Simulation summary

MnAl$_{2}$TiO$_{6}$ (#146), -1% (0001) biaxial strain by HSE06 (remark: not the ground state) → out-of-plane strain ε$_{⊥}$ for the (0001) orientation 0.677 %
ZnMn2TiO6 (R3), -0.75% biaxial strain in the (0001) plane by HSE06 → out-of-plane strain ε$_{⊥}$ for the (0001) orientation 0.644 %
BaNiO3 (P63mc), +2.25% biaxial strain in the (0001) plane by PBEsol → out-of-plane strain ε$_{⊥}$ for the (0001) orientation -0.434 %
D024 TiPt$_{3}$, -1% (0001) biaxial strain by r2SCAN → out-of-plane strain ε$_{⊥}$ for the (0001) orientation 0.804 %
CoAgCu$_{3}$ (#160), -3% (0001) biaxial strain by r2SCAN → out-of-plane strain ε$_{⊥}$ for the (0001) orientation 2.079 %
Sr2SiGeH12 (R-3m), +2.4% biaxial strain in the (0001) plane by HSE06 → out-of-plane strain ε$_{⊥}$ for the (0001) orientation -0.445 %
PtCu3Al6 (P3m1), +1.2% biaxial strain in the (0001) plane by r2SCAN → out-of-plane strain ε$_{⊥}$ for the (0001) orientation -0.503 %
Ba$_{2}$BiBr (#166), -1% (0001) biaxial strain by HSE06 → out-of-plane strain ε$_{⊥}$ for the (0001) orientation 1.124 %
Zr$_{4}$S$_{2}$Se$_{5}$Te (#156), -1% (0001) biaxial strain by r2SCAN+D3(BJ) → out-of-plane strain ε$_{⊥}$ for the (0001) orientation 0.484 %
Fe3Co2 (P-3m1), -3% biaxial strain in the (0001) plane by PBEsol → out-of-plane strain ε$_{⊥}$ for the (0001) orientation 2.715 %
Hf$_{2}$VS$_{6}$ (#148), +3% (0001) biaxial strain by rev-vdW-DF2 → out-of-plane strain ε$_{⊥}$ for the (0001) orientation -1.715 %
Ga$_{3}$Se$_{2}$S (#156), +1.5% (0001) biaxial strain by HSE06+D3 → out-of-plane strain ε$_{⊥}$ for the (0001) orientation -0.993 %